First-principles data

wurtzite AlN, beryllium–boron complex (Be<sub>Al</sub>–B<sub>Al</sub>), charge 0, spin 1/2, about C1 symmetry, nucleus: Al with 4 N at 1.87 to 1.95 Å, 1.95 Å from the atom with the most spin / DFT-HSE06 (remark: the isotropic part lacks core polarization) / principal ²⁷Al hyperfine value (smallest in size) -24.6 MHz / principal ²⁷Al hyperfine value (middle in size) -26.8 MHz / principal ²⁷Al hyperfine value (largest in size) -27.4 MHz